DFT results

isolated neutral Cr–Ta atom pair, lowest potential curve found, separated-atom asymptote set to zero
functional: scalar-relativistic PBE0
remark: not checked against measurements; lacks spin-orbit coupling, which matters here
V(r = 1.6 Å): 2.519 eV
V(r = 1.8 Å): -0.350 eV
V(r = 2 Å): -1.036 eV

amorphous TiO<sub>2</sub> with 4.1 OH/nm², reaction O-H* + Ti(NMe2)4 → O-Ti(NMe2)3* + HNMe2 (Ti(NMe2)4 = tetrakis(dimethylamido)titanium) at a full inhibitor layer of acetic acid (bound by AcOH + OH* → C2H3O2* + H2O; 4.1 per nm²), less one molecule per cell,, supercell area of 1.46 nm²
functional: HSE06-D3(BJ)//r2SCAN+rVV10
remark: not checked against measurements; from a constrained structure, not a true saddle; one patch of a glass that a learned potential made
ΔE‡ relative to the separated reactants: -0.91 eV

reaction of adsorbed Ta(CH<sub>3</sub>)<sub>2</sub> with adsorbed H to form adsorbed Ta(CH<sub>3</sub>) and adsorbed CH<sub>4</sub> on the Al-terminated (110) facet of Al<sub>3</sub>Ta
functional: r2SCAN+rVV10//rev-vdW-DF2
remark: this method puts whole depositions too far uphill
reaction energy with each species adsorbed separately: 0.06 eV

amorphous HfO<sub>2</sub> film on amorphous InGaZn<sub>4</sub>O<sub>7</sub>, Zn atom (bonded to 5 O at 2.04 to 2.17 Å; 1.7 Å into the amorphous HfO2 from the interface) in a stack
functional: HSE06
remark: one small model of the interface
Zn IAO charge (ground state): 1.54 e